First-principles data

formula & space group & system & functional & electronic density of states near the Fermi level (within about 0.4 eV) [states/eV per atom] \\
\hline
Y8BTe4S3 & R-3m & neutral Y vacancy (3-fold site), 32-atom cell & r2SCAN & 0.337 \\
Hf6 N8 Sc1 & Fm$\bar{3}$m & neutral antisite Sc on the Hf sublattice (ScHf), 30-atom cell & MVS & 0.137 \\